Simulation summary

compound  space group  system  method  remark  result
TaW2S3Se3  Cm  sheet, 3 layers  DFT (r2SCAN)  -  DOS within ~0.2 eV of E$_F$ 0.314 states/eV per atom
CuZn2P2O8  P-1  (001) surface, 18.4 Å film  DFT (r2SCAN)  -  EA 5.97 eV
ZnMoN$_2$(11$\bar{2}$0) surface  P6$_3$/mmc, no. 194  7.2 Å film  MACE-MPA-0 (machine-learned potential)  -  surface energy γ 1.29 J m⁻²
MgYAuAg  F$\bar{4}$3m, no. 216  -  DFT (r2SCAN)  without LO-TO splitting  top zone-centre optical mode 210 1/cm